Simulation summary

With r²SCAN + T-matrix and Boltzmann transport, we obtain for C-site Bi in 4H-silicon carbide (space group P6_3mc) (4H, hexagonal carbon site, +1 charge state, defect density 1e20 cm⁻³, electron-phonon scattering neglected, isotropic average) (remark: this method missed its lab check on dopants that give free carriers; the defect's scattering is probably a little low) a phonon thermal conductivity kph at 300 K for a Casimir length of 20 nm of 23.9 W/m-K, a phonon thermal conductivity kph at 300 K for a Casimir length of 100 nm of 49.5 W/m-K and a phonon thermal conductivity kph at 300 K for a Casimir length of 1000 nm of 75.8 W/m-K.